Calculated properties

[the study of a defect (r2SCAN+rVV10, against HSE06's band edges)] monoclinic Sb2AsS2 in C2/m, No. 12, H_i: E_f(defect) at E_F = (E_V + E_C)/2 for the most favorable chemical potentials = 1.26 eV